First-principles data

When Sr3PbSn2O9 in P-3m1 is calculated with MACE-MPA-0 (machine-learned potential) (remark: without LO-TO splitting), the highest phonon wavenumber at q = 0 (without LO–TO splitting) is 743 cm-1.
We ran PET-OMat-S (machine-learned potential) on In2Ga2Al3As7 in R3m, rhombohedral (remark: without LO-TO splitting) and found that its highest phonon wavenumber at q = 0 (without LO–TO splitting) is 358 cm-1.
We ran LDA on TiVSi in P4/nmm, tetragonal (remark: without LO-TO splitting) and found that its highest phonon wavenumber at q = 0 (without LO–TO splitting) is 424 cm-1.
When Pb4MnSe4Te in I-4, tetragonal is calculated with PET-OMat-S (machine-learned potential) (remark: without LO-TO splitting), the highest phonon wavenumber at q = 0 (without LO–TO splitting) is 198 cm-1.
When ordered LiMg0.5Cd0.5Sb in P-4m2, tetragonal is calculated with PBEsol (remark: without LO-TO splitting), the highest phonon wavenumber at q = 0 (without LO–TO splitting) is 320 cm-1.
We ran PET-MAD-S 1.6 (machine-learned potential) on AgHg2GaS4 in I-42m, tetragonal (remark: without LO-TO splitting) and found that its highest phonon wavenumber at q = 0 (without LO–TO splitting) is 331 cm-1.
We ran HSE06 on ZrTiCu in Cmmm, orthorhombic (remark: without LO-TO splitting) and found that its highest phonon wavenumber at q = 0 (without LO–TO splitting) is 261 cm-1.
When ordered In0.5Al0.5As in P3m1, trigonal is calculated with HSE06 (remark: without LO-TO splitting), the highest phonon wavenumber at q = 0 (without LO–TO splitting) is 352 cm-1.